Calculated properties

zirconium diboride (ZrB2) [P6/mmm, #191], Al dissolved, rich limits from the elemental reference phases or the onset of spontaneous vacancy formation, neglecting secondary compound phases by optB86b-vdW on r²SCAN geometries (remark: not checked against measurements; may not be converged with the cell's size; this route is in doubt) => equilibrium interstitial diffusion activation energy Q in the Zr-rich limit, measured from its lowest-energy site 10.25 eV, equilibrium interstitial diffusion activation energy Q in the B-rich limit, measured from its lowest-energy site 11.63 eV
bare, unpassivated NiSi(010) (space group No. 62, Pnma setting, b shortest), Cl atom (bonded to Si) of intact adsorbed SiHCl3, 0.89 nm⁻² coverage by r²SCAN on r²SCAN+rVV10 geometries (remark: the thin slab distorts; the surface is metastable, as it has a lower form; at best metastable, as a reacted form is lower) => Cl Bader charge (ground state) -0.72 e, QTAIM charge of Cl in the presence of the core hole, including the hole's charge -0.05 e, core-hole-induced increase in the adsorbate's Bader electron count (overestimates CT) 0.71
reactant complex of the gas-phase ligand exchange Ru(C2H5)Cp(CO)2 + AlH3 → RuHCp(CO)2 + AlH2(C2H5), spin multiplicity 1 by r²SCAN-D4//ωB97X-D3(BJ) (remark: not checked against measurements) => ΔH_298 with respect to the isolated reactants -45.8 kJ/mol
IGZO (InGaZnO4) [P2/m, #10], H_i-Zn_Ga complex, Ga and Zn ordered in rows, charge 0, Cs symmetry, local vibrational mode: the highest of 3, mainly a stretch of O-H by RPBE at r²SCAN's lattice (remark: rough, as the stretch pulls hard on its neighbours) => harmonic vibrational frequency 3451 1/cm
wurtzite Al0.75Sc0.25N with Mg on 8.33% of the cation sites and Zr on 8.33% of the cation sites, stress-free, one quasi-random Al28Sc12Zr4Mg4N48 cell, single domain by r²SCAN+rVV10 (remark: this method missed its lab check) => d33 29.6 pm/V, d31 -10.6 pm/V, d15 -2.6 pm/V, d33,f of a substrate-clamped film along the c axis 14.59 pm/V
hydroxylated monoclinic ZrO2(-111), with 4.5 bridging OH per nm², carrying the product of Mo(CO)6 → Mo(CO)5* + CO, reaction Mo(CO)5* + H2 → Mo(CO)5(H2) (which leaves the surface), 10 Pa gas pressure, 1.33 nm² cell by transition-state theory on optB88-vdW//r²SCAN+rVV10 (remark: not checked against measurements) => base-10 logarithm of the per-site net rate in s⁻¹ at 150 °C, assuming no competing reactions -6.9, base-10 logarithm of the per-site net rate in s⁻¹ at 250 °C, assuming no competing reactions -4.9, base-10 logarithm of the per-site net rate in s⁻¹ at 350 °C, assuming no competing reactions -3.6, base-10 logarithm of the per-site net rate in s⁻¹ at 450 °C, assuming no competing reactions -2.6
diamond-cubic Ge [Fd-3m], Co on Ge's site, in its lowest form at each charge by HSE06 => formation energy relative to the unstrained crystal at -1.5% hydrostatic volume strain, charge -1, Fermi energy at the valence band edge -10 meV, formation energy relative to the unstrained crystal at +1.5% hydrostatic volume strain, charge -1, Fermi energy at the valence band edge 6 meV, E_f(ε) − E_f(0) for charge state q = -1 with EF at the VBM, biaxial strain ε = -2% in the (001) plane, most favorable orientation -230 meV, E_f(ε) − E_f(0) for charge state q = -1 with EF at the VBM, biaxial strain ε = +2% in the (001) plane, most favorable orientation -296 meV, formation energy at +1% strain under [110] uniaxial stress relative to the unstrained crystal, charge state -1, energetically most favourable orientation, Fermi level at the valence band maximum -69 meV
Si(100)-(2×1):H with H–Si–Si–H dimers, surface Si atom (bonded to 2 H and 2 Si; 0.1 Å above the adsorbate-free surface's top heavy atom) beside reacted AlHMe2 (inserted into a surface Si-Si bond), 0.85 nm⁻² coverage by HSE06 ΔSCF on r²SCAN+rVV10 geometries (remark: its lab check passed, but had no case like this; other products may be lower) => Si 2p3/2 core-electron binding energy (CEBE) from the adsorbate-free substrate's vacuum level on a scale anchored to one measured line 104.83 eV, Si 2p3/2 binding energy shift relative to the substrate peak 0.92 eV
Si(001)-2x1:H, reaction Ge (second layer) + Si (top layer) → Ge (top layer) + Si (second layer) (direct exchange between the top two layers; the two bonded atoms swap places directly, with no adatom or vacancy to help), 2.36 nm² surface cell by HSE06-D3(BJ)//r²SCAN+rVV10 (remark: not checked against measurements; a bare dimer is flat rather than buckled in some state) => energy of reaction 0.10 eV
amorphous In-Zn oxide (In:Zn = 1:1), O atom (bonded to 4 Zn; 3.03 Å from the defect) at an O vacancy (charge +2; the missing O was bonded to 2 In and 2 Zn; nearest metals Zn at 2.1 Å, In at 2.3 Å, In at 2.5 Å, Zn at 3.0 Å and Zn at 3.1 Å) by HSE06 on r²SCAN geometries (remark: such values missed their lab check; a learned potential made the glass) => ¹⁷O C_Q 3.28 MHz
interstitial H at the coincidence interface of Al-terminated θ-CuAl2(001) with Ti(0001), one impurity atom per 1.08 nm², near-coincidence match of 3:15 surface cells, in-plane rotation 15°, misfit accommodated by straining the titanium 0.1% and -3.6% by r2SCAN (remark: this method missed its lab check; an idealized interface, with no sites tried inside the Ti; the partner has distorted; the host has moments that may be an artifact; the interface was relaxed in a higher electronic state; the conductor would break within itself first) => change in Griffith work of interfacial separation per solute atom (Rice-Wang, negative if embrittling), solute on the titanium fracture surface -0.74 eV, segregation-induced change in ideal work of fracture per unit area, solute ending up on the Ti fracture surface -0.11 J/m^2
Mo [Im-3m], free-standing 1.1 nm thick (100) film, 7 atomic layers, with 10.1 Cl atoms/nm² adsorbed in an ordered layer on the top face, 300 K, current along [011] by r2SCAN (remark: not checked against measurements; its moments are unsure; the adsorbed atoms are so close that they probably repel and overlap; a lower magnetic state may have been missed) => Sharvin conductance per unit width with EF shifted by -0.2 eV 12.0 G₀/nm, Sharvin conductance per unit width with EF shifted by -0.1 eV 11.8 G₀/nm, Sharvin conductance per unit width with EF shifted by +0.1 eV 12.0 G₀/nm, Sharvin conductance per unit width with EF shifted by +0.2 eV 12.4 G₀/nm
amorphous MoO3 with 4.1 OH per nm² (a model of molybdenum's native oxide) versus amorphous SiO2 with 4.1 OH per nm², initial uptake of (cyclopentadienyl)tris(dimethylamido)hafnium with no inhibitor, precursor at 10 Pa by transition-state theory on optB88-vdW//r²SCAN+rVV10 (no better than guessing on published processes) (remark: r2SCAN+rVV10 missed its lab check on sticking probabilities; first steps on ideal surfaces, not a film's selectivity; one patch of a glass that a learned potential made; the slab has a lower form; this approach missed its lab check on selectivity; uptake on oxidised Mo may be too high) => decades of uptake selectivity, oxidised Mo over SiO2, at 150 °C 0.0, decades of uptake selectivity, oxidised Mo over SiO2, at 250 °C 0.0, decades of uptake selectivity, oxidised Mo over SiO2, at 350 °C 0.0
N on O's site in a stack of amorphous Al2O3 between W(110) electrodes with 6.2 more O per nm², 1.2 Å from the electrode's outer plane at interface 1, at a site bonded to 1 Al + 3 W, 8.8×10¹³ per cm² by r2SCAN (remark: one site in one model; only its sign was checked against measurements) => shift in electron barrier height (positive if the EWF increases) 0.10 eV
rock-salt magnesium oxide, As_Mg, defect charge +3, concentration 1e20 cm⁻³, carrier-phonon scattering not included by r²SCAN + T-matrix and Boltzmann transport (remark: this method missed its lab check on dopants that give free carriers) => κ_lat at room temperature with the defects modeled as pure mass disorder 45.2 W/mK
an isolated pair of neutral C and Os atoms, lowest electronic state found, relative to the separate atoms by scalar-relativistic ωB97M-V (remark: not checked against measurements; lacks spin-orbit coupling, which matters here) => interaction potential at an internuclear distance of 0.8 Å 123.1 eV, interaction potential at an internuclear distance of 0.9 Å 68.08 eV, interaction potential at an internuclear distance of 1 Å 36.39 eV, interaction potential at an internuclear distance of 1.1 Å 17.91 eV, interaction potential at an internuclear distance of 1.2 Å 6.797 eV, interaction potential at an internuclear distance of 1.3 Å 0.244 eV
Pca2_1 HfO2 (010) slab in vacuum (6 cation layers), c is the polar axis, O adatoms bound as peroxide, 2 per 26 Å² on each surface by HSE06 on r²SCAN+rVV10 geometries (remark: this method missed its lab check; the k-mesh can miss a band edge) => E_vac − E_VBM(bulk) on the side with the higher vacuum level 10.47 eV, bulk-referenced ionization potential on the side with the lower vacuum level 9.03 eV
gaseous Ru(C8H10O)(acac)2 (C8H10O has SMILES C1=CC2CC=CC(C1)O2), from the crystal with space group P-1, 2 formula units per primitive cell by rev-vdW-DF2 => dipole moment μ 3.50 D, mean bond length ⟨d(Ru–O)⟩ 2.075 Å, mean bond length ⟨d(Ru–C)⟩ 2.190 Å
tetragonal (P42/nmc) ZrO2:Al with Al at a cation-site fraction of 6.25% and compensating V_O at an O-site fraction of 1.56%, epitaxial constraint: polar phase (111), biaxial strain +2%, orientation of lowest energy for this phase, 1 SQS, Zr30Al2O63 by r²SCAN+rVV10 (remark: this method missed its lab check; the polar phase is strongly distorted; the tetragonal cell is distorted, and is tetragonal only on average) => energy relative to the polar orthorhombic Pca2_1 film -0.2 meV per formula unit
non-crystalline In–Ga–Zn oxide with [In]:[Ga]:[Zn] = 10:1:1, O atom (bonded to 4 In; 3.72 Å from the defect) at an O vacancy holding one H (charge +1; as H on metal; the missing O was bonded to 4 In; nearest metals In at 2.2 Å, In at 2.2 Å, In at 2.5 Å, In at 3.1 Å and Zn at 3.4 Å) by HSE06 on r²SCAN geometries (remark: such values missed their lab check; a learned potential made the glass) => ¹⁷O C_Q -1.33 MHz
gaseous Ir(CO)(NO), name: carbonyl(nitrosyl)iridium by ωB97M-V without VV10//ωB97X-D3(BJ) (remark: not checked against measurements) => mean static electronic polarizability ⟨α⟩ 10.8 Å3
non-defect Hf-O bond near the interface of a-SiO2 covered by a-HfO2, 2.1 Å into the amorphous HfO2 from interface 1, total charge 0, reaction: among the atoms of Hf-O + NH3, a step that breaks Hf-O, Hf-O, Hf-O, Hf-O, Hf-O, Hf-O, Hf-O and N-H and forms Hf-O, Hf-N, Hf-O and O-H by r²SCAN + harmonic transition-state theory (remark: one path at one site in one model; a more direct path may be much lower; an end point may not be fully relaxed; more than one step, with one saddle converged; only H's modes are counted, with one too many at the saddle; no tunnelling; not checked against measurements) => ratio of forward rate constants for H and D, kf(H)/kf(D), at 125 °C 1.2, ratio of forward rate constants for H and D, kf(H)/kf(D), at 400 °C 1.1
the aqueous cleavage of the Zr-N bond of Zr(OH)3-NH2 (a cluster model of the oxidised surface of a nitride of Zr) by HCl, 3 further explicit waters, etchant at 1 mol/L, its parts already together, a path on which the metal first binds the new group by ωB97M-V/SMD//B3LYP-D4 (remark: this method missed its lab check; the metal has fewer neighbors than in many solids, so may react far more easily than its film; the metal may hold too few waters; ωB97M-V's barriers on metals are below measured ones) => largest free energy barrier at 25 °C measured from the reactants or any preceding minimum 58.4 kJ/mol, log10 of the Eyring rate constant per bond (s⁻¹) at 25 °C and 1 M preassociated etchant 2.6
SiO2(101) (α-cristobalite, single SiOH: 4.9 nm⁻²), Hf atom (in Br3Hf; bonded to 3 Br, and to 2 O of the surface) of the adsorbed product of the step O-H* + HfBr4 → O-HfBr3* + HBr, 0.61 nm⁻² coverage by PBEsol ΔSCF on r²SCAN+rVV10 geometries (remark: not checked against measurements; the product may have lower forms; less sure for a transition metal in a compound) => Hf 4f7/2 binding energy shift relative to Hf bonded to 4 Br in gas-phase HfBr4 -0.81 eV